Simulation summary

## rhombohedral GaBPAs (#160), neutral antisite gallium on the arsenic sublattice, 28-site supercell, all Δμ = 0 relative to the elemental phases
r2SCAN results
remark: doubtful: it includes the strain energy of another functional's geometry
E_f: 1.3 eV

## trigonal AlGaNAs (#156), neutral lithium in an interstitial position, 32-site supercell, all Δμ = 0 relative to the elemental phases
PBE results
E_f: 0.0 eV

## anti-ThCr2Si2-type BiLa₂O₂, neutral lanthanum-site vacancy, 25-site supercell, all Δμ = 0 relative to the elemental phases
PBE+D3(BJ) results
remark: doubtful: it includes the strain energy of another functional's geometry
E_f: 7.9 eV

## Zn₂SiO₄-II, neutral hydrogen in an interstitial position, 28-site supercell, all Δμ = 0 relative to the elemental phases
r2SCAN results
remark: doubtful: it includes the strain energy of another functional's geometry
E_f: 2.4 eV

## rock-salt ZrAs, neutral zirconium-site vacancy, Zr-rich case, periodic cell with 32 atoms
LDA results
E_f: 2.0 eV

## tetragonal Al₂Ru (#139), neutral ruthenium-site vacancy, Al-rich case, periodic cell with 27 atoms
WC results
remark: doubtful: it includes the strain energy of another functional's geometry
E_f: 0.9 eV

## tetragonal LaSi₂NbO₈ (#119), neutral silicon-site vacancy (site 1 of 2), 36-site supercell, all Δμ = 0 relative to the elemental phases
PET-OMat-S+D3(BJ) (machine-learned potential) results
E_f: 11.5 eV

## In2Ga4P3Sb3 (Pmm2), neutral Ga vacancy (next to 4 P), 24-atom cell, from the pure elements
PBEsol results
E_f: 3.2 eV

## Ge3Sn (P3m1), neutral Sn vacancy (site 2 of 2), 32-atom cell, Ge-rich
MACE-MPA-0 (machine-learned potential) results
E_f: 0.2 eV

## tetragonal CuSnO₂ (#99), neutral antisite copper on the tin sublattice, 32-site supercell, all Δμ = 0 relative to the elemental phases
optB88-vdW results
remark: doubtful: it includes the strain energy of another functional's geometry
E_f: 1.9 eV

## Pt7Au (Fm-3m), neutral Au-on-Pt antisite (next to 12 Pt), 32-atom cell, Au-rich
PBE results
remark: doubtful: it includes the strain energy of another functional's geometry
E_f: 0.5 eV

## trigonal AlIn₂N₃ (#156), neutral aluminum-site vacancy, 24-site supercell, all Δμ = 0 relative to the elemental phases
r2SCAN results
E_f: 7.9 eV

## tetragonal NbP (#109), neutral niobium-site vacancy, P-rich case, periodic cell with 36 atoms
PBEsol results
remark: doubtful: it includes the strain energy of another functional's geometry
E_f: 2.6 eV

## hexagonal BN (#187), neutral hydrogen in an interstitial position, B-rich case, periodic cell with 36 atoms
PBEsol results
remark: doubtful: it includes the strain energy of another functional's geometry
E_f: 3.1 eV

## tetragonal BeLiP (#129), neutral phosphorus-site vacancy, 48-site supercell, all Δμ = 0 relative to the elemental phases
PBE results
E_f: 3.5 eV

## monoclinic Al₅GaN₆ (#8), neutral antisite gallium on the aluminum sublattice (site 3 of 5), 36-site supercell, all Δμ = 0 relative to the elemental phases
PW91 results
remark: doubtful: it includes the strain energy of another functional's geometry
E_f: 2.0 eV

## monoclinic Al₂Ga₂GeO₈ (#12), neutral gallium-site vacancy, 26-site supercell, all Δμ = 0 relative to the elemental phases
PBEsol results
E_f: 9.5 eV

## tetragonal MoWSi₄ (#123), neutral silicon-site vacancy (next to 1 Mo, 5 Si and 4 W), 24-site supercell, all Δμ = 0 relative to the elemental phases
MACE-MPA-0 (machine-learned potential) results
E_f: 2.2 eV

## tetragonal Al₂Mg (#139), neutral aluminum-site vacancy, Mg-rich case, periodic cell with 27 atoms
RPBE results
E_f: 0.7 eV

## tetragonal Ge₅SiN₈ (#82), neutral hydrogen in an interstitial position, 28-site supercell, all Δμ = 0 relative to the elemental phases
PET-OMat-S (machine-learned potential) results
E_f: 0.4 eV

## monoclinic ZrHfO₄ (#7), neutral hydrogen in an interstitial position, 24-site supercell, all Δμ = 0 relative to the elemental phases
PET-MAD-S 1.6 (machine-learned potential) results
E_f: 1.3 eV

## monoclinic Al₄SiO₈ (#12), neutral aluminum interstitial, 26-site supercell, all Δμ = 0 relative to the elemental phases
SevenNet-l3i5 (machine-learned potential) results
E_f: 3.0 eV

## Bi₂Sb₂SeTe₅, neutral bismuth-site vacancy (next to 2 Se and 4 Te) in a sheet, 20-site supercell, all Δμ = 0 relative to the elemental phases
r2SCAN results
remark: doubtful: it includes the strain energy of another functional's geometry
E_f: 2.6 eV

## tetragonal Mo₂PbCaO₈ (#82), neutral hydrogen in an interstitial position, 24-site supercell, all Δμ = 0 relative to the elemental phases
PBEsol results
E_f: 1.0 eV